Computed values

Within DFT (LDA), LiVS2 [P-3m1] is found to have a density of states within about 0.2 eV of the Fermi level of 0.420 states/eV per atom and a mean Fermi velocity of 3.040 10⁵ m/s. Within DFT (PBE), CoRu₃ [No. 71] is found to have a density of states within about 0.2 eV of the Fermi level of 1.387 states/eV per atom, a mean Fermi velocity of 2.785 10⁵ m/s, a spin polarisation near the Fermi level of -21.31 % and a largest spin moment on one atom of 0.962 μB. Within DFT (LDA), Ni₂Ge (dinickel germanide) [No. 194] (pressure: 10 GPa) (remark: doubtful: the average over energy may be far from the value at the Fermi level itself, and can even change the other way) is found to have a density of states within about 0.2 eV of the Fermi level of 0.575 states/eV per atom. RuRe [No. 166] was studied in DFT (r2SCAN), where its density of states within about 0.2 eV of the Fermi level equals 0.939 states/eV per atom and its mean Fermi velocity equals 5.843 10⁵ m/s. Within DFT (PBE), SnHgLi [No. 194] (remark: doubtful) is found to have a density of states within about 0.2 eV of the Fermi level of 0.420 states/eV per atom. Sn₂NiCo₂S₂ [No. 12] (-1% [001] uniaxial strain) was studied in DFT (PBE), where its density of states within about 0.2 eV of the Fermi level equals 0.858 states/eV per atom, its energy relative to the unstrained cell equals 0.615 meV/atom and its uniaxial stress, positive in tension equals -1.256 GPa. Within optB88-vdW, AlNi₂Ag [No. 216] (pressure: 12 GPa) is found to have a density of states within about 0.2 eV of the Fermi level of 0.528 states/eV per atom and a mean Fermi velocity of 6.070 10⁵ m/s. TaSi₂CGe₂ [No. 156] was studied in DFT (r2SCAN), where its density of states within about 0.2 eV of the Fermi level equals 0.312 states/eV per atom. SnLi₄SiP₄ [No. 38] was studied in SCAN, where its density of states within about 0.2 eV of the Fermi level equals 0.198 states/eV per atom. Within LAK, InH₂F [No. 123] (+0.75% [001] uniaxial strain) is found to have a density of states within about 0.2 eV of the Fermi level of 0.047 states/eV per atom. As [Pm-3m] was studied in DFT (LDA), where its density of states within about 0.2 eV of the Fermi level equals 0.394 states/eV per atom and its mean Fermi velocity equals 16.74 10⁵ m/s. Within DFT (LDA), rocksalt silver fluoride [No. 225] (remark: doubtful) is found to have a density of states within about 0.2 eV of the Fermi level of 0.256 states/eV per atom. Ag₂AuRuLu₄ [No. 166] was studied in DFT (r2SCAN), where its density of states within about 0.2 eV of the Fermi level equals 0.500 states/eV per atom. Sn₄SSeTe₂ [No. 6] (lattice parameters set to Ge₄SSeTe₂ values) was studied in DFT (LDA) (remark: doubtful), where its density of states within about 0.2 eV of the Fermi level equals 0.067 states/eV per atom. Nb3V3SnGe [Pmm2] (-0.8% uniaxial strain along [010]) was studied in DFT (PBE), where its density of states within about 0.2 eV of the Fermi level equals 1.344 states/eV per atom, its energy relative to the unstrained cell equals 0.522 meV/atom and its uniaxial stress, positive in tension equals -1.296 GPa. Within DFT (PBEsol), Co₆WTa [No. 123] (+1.6% biaxial (001) strain at constant perpendicular cell length) is found to have a density of states within about 0.2 eV of the Fermi level of 0.998 states/eV per atom, an energy relative to the unstrained cell of 11.23 meV/atom and a mean in-plane stress, positive in tension of 9.688 GPa.